Computed values

rev-vdW-DF2 gives *PF2O → *PFO + *F over Rh(100) (remark: this method missed its lab check) a reaction barrier measured from the adsorbed reactant of 0.94 eV.
RPBE//rev-vdW-DF2 predicts that the reaction MoCp(CO)2(NO)* → MoCp(CO)2* + NO* on Mo(111) (remark: an adsorbate's ring lies on the surface, and has nearly left its metal; it probably has a faster way to split; the top lies below the separated reactants or products) has a reaction barrier measured from the adsorbed reactant of -0.05 eV.
RPBE//rev-vdW-DF2 predicts that the reaction Ru(Me-amd)2(CO)2* → Ru(CH3NC(CH3)NCH2)(Me-amd)(CO)2* + H* on Ru(10-15) precovered with 1.8 Me-amd per nm² (1.69 nm² cell, Me-amd: N,N'-dimethylacetamidinate) (remark: the reactant is unbound in this method, so this means little) has a reaction barrier measured from the adsorbed reactant of 0.78 eV.
rev-vdW-DF2 gives cleavage of iodine from surface-bound SiFI2, with SiFI and I both staying adsorbed, on Mo5Si3(110) terminated by silicon (remark: this method missed its lab check; further bonds break past the saddle) a reaction barrier measured from the adsorbed reactant of 0.07 eV.
rev-vdW-DF2 gives the reaction CH* → C* + H* on Ir(111) precovered with 3.9 N per nm² (1.03 nm² cell) (remark: this method missed its lab check on clean surfaces' barriers) a reaction barrier measured from the adsorbed reactant of 1.28 eV, a reverse barrier referenced to the products adsorbed separately of 0.55 eV and a difference in gas-referenced transition-state energy between the covered and clean surfaces (covered − clean) of 0.62 eV.
r²SCAN+rVV10//rev-vdW-DF2 predicts that AlH(CH3)2* scission to Al(CH3)2* + H* on Al-terminated RuAl (100) precovered by 2.5 C5H4Et (EtCp) nm⁻² (surface cell area 1.61 nm²) (remark: the same calculation in rev-vdW-DF2 missed its lab check on clean surfaces' barriers; the layer rearranges into a higher form than its reference, and a lower one may exist; the search may have missed a lower arrangement of the layer) has a reaction barrier measured from the adsorbed reactant of 1.62 eV and a transition-state energy referenced to the vapour-phase reactant of 0.07 eV.
r²SCAN+rVV10//rev-vdW-DF2 predicts that Si3H8* ⟶ SiH3SiHSiH3* + H* on a 8.8 nm⁻² Cl-precovered, Si-terminated RhSi(011) surface (MnP type, b < a < c) (surface cell area 1.58 nm²) (remark: the same calculation in rev-vdW-DF2 missed its lab check on clean surfaces' barriers; the barrier may be far too high, as the path may not begin at the reactant's lowest pose; the layer rearranges into a higher form than its reference, and a lower one may exist; the barrier may be too low, as DFT didn't follow the whole path) has a reaction barrier measured from the adsorbed reactant of 0.66 eV and a transition-state energy referenced to the vapour-phase reactant of -0.17 eV.
RPBE//rev-vdW-DF2 gives the dissociation of adsorbed Ni(CO)2 into adsorbed Ni(CO) and CO on the Al-terminated Ni2Al3(10-11) surface a reaction barrier measured from the adsorbed reactant of 0.83 eV.
rev-vdW-DF2 gives the splitting of surface-bound CH2CHCHC into surface-bound CHCHCHC and one hydrogen adatom on the nickel/silicon-terminated (010) face of NiSi (b the shortest axis, c the longest) (remark: this method missed its lab check) a reaction barrier measured from the adsorbed reactant of 0.91 eV.
rev-vdW-DF2 gives the reaction Ni(tmeda)Cl2* → NiCl2* + tmeda* on Al/Ni-terminated NiAl(110) precovered with 3.0 CH3CH(CH2)CH3 per nm² (1.64 nm² cell, tmeda: tetramethylethylenediamine) (remark: this method missed its lab check on clean surfaces' barriers; the path may rise further; only an estimate, as no saddle converged) a reaction barrier measured from the adsorbed reactant of 0.63 eV.
optB88-vdW//rev-vdW-DF2 gives the reaction NH2* → NH* + H* on Si/Ti-terminated Ti5Si3(0001) (remark: the same calculation in rev-vdW-DF2 missed its lab check; the program warned about an electronic state) a reaction barrier measured from the adsorbed reactant of 0.48 eV.
rev-vdW-DF2 gives the reaction Hf(NH3)Cp2Cl* → Hf(NH3)Cp2* + Cl* on Hf/N-terminated HfN(100) (remark: this method missed its lab check) a reaction barrier measured from the adsorbed reactant of 0.44 eV.